DFT results

Compound; Symmetry; Functional; ρ × λ (worst axis) [×10⁻¹⁶ Ω m²]
BaZr2N3; Immm; r²SCAN; 33.5